According to PBE+D3, the (11-20) surface of AlH3 in R-3c (9.0 Å film) has an EA of 4.63 eV.
At the PBEsol level, the (100) face of CGeSi2 in Pmn21, no. 31 (6.7 Å film) shows an EA of 4.52 eV.
According to revPBE, a 2D form of ordered Mo0.75W0.25S2 has an EA of 4.04 eV.
According to LDA, the (110) face of ordered Sn0.5Si0.5O2 in C2221, no. 20 (15.3 Å film) has an EA of 6.32 eV.
According to LDA, a 2D form of BiSSbTe2 in C2/m, no. 12 (1 layer) has an EA of 4.54 eV.
At the PBEsol level, the (001) face of wolframite NiO4W (4.9 Å film) shows an EA of 6.03 eV.
At the PBEsol level, the (010) face of ordered Cd0.25Zn0.75O in Cm, no. 8 (6.6 Å film) shows an EA of 4.87 eV.
According to SCAN, the (11-20) surface of CdSiN2 in R3m (9.5 Å film) has an EA of 4.66 eV.
At the r²SCAN level, a sheet of Mo4Te5Se3 (remark: doubtful) shows an EA of 4.00 eV.
At the HSE06@PBE level, a 2D form of ordered InSe0.5S0.5 in P3m1, no. 156 (2 layers) (remark: doubtful) shows an EA of 4.28 eV.
According to PBEsol, the (010) face of Sr2PbO4-type Cd2O4Sn (10.0 Å film) has an EA of 5.30 eV.
According to HSE06@PBE, the (0001) face of α-quartz O2Si (7.3 Å film) has an EA of 4.17 eV. As measured, O2Si (amorphous) has an electron affinity of 0.9 eV (300 K, approximate).
At the rSCAN level, the (110) face of CsCl-type CsI in Pm-3m, no. 221 (16.5 Å film) shows an EA of 1.29 eV. As measured, CsI (Pm-3m) has an electron affinity of 0.1 eV.
At the HSE06 level, a 2D form of rhombohedral GeSb2Te4 (2 layers) shows an EA of 4.14 eV.
According to HSE06, the (100) face of Ge3Si2Sn in I-4m2, no. 119 (6.1 Å film, hydrogen-capped) has an EA of 3.12 eV.
At the LDA level, a 2D form of GeSb4SnTe8 in Cm, no. 8 (1 layer) (remark: doubtful) shows an EA of 4.96 eV.
According to HSE06, the (110) face of ordered HgSe0.5Te0.5 in Pmc21, no. 26 (7.7 Å film) has an EA of 4.23 eV.
At the LDA level, the (11-20) face of ordered In0.5Al0.5Sb in P3m1, no. 156 (6.8 Å film) shows an EA of 4.61 eV.
At the PW91 level, a sheet of Ga4Te3S (remark: doubtful) shows an EA of 4.43 eV.
At the PBE level, the (11-20) face of ordered PbS0.5Te0.5 in R-3m, no. 166 (8.9 Å film) shows an EA of 3.53 eV.
At the PBE+D3(BJ) level, a sheet of SnGeSSe3 in Cm (2 layers) (remark: doubtful) shows an EA of 5.65 eV.
At the LDA level, the (11-20) surface of Li4NCl in R-3m (3.6 Å film) shows an EA of 2.16 eV.
According to HSE06, the (11-20) face of Al2HfO6Pb in P-3m1, no. 164 (7.0 Å film) has an EA of 2.55 eV.
At the PBE+D3(BJ) level, a 2D form of ordered GaSe0.5S0.5 in P3m1, no. 156 (4 layers) (remark: doubtful) shows an EA of 4.76 eV.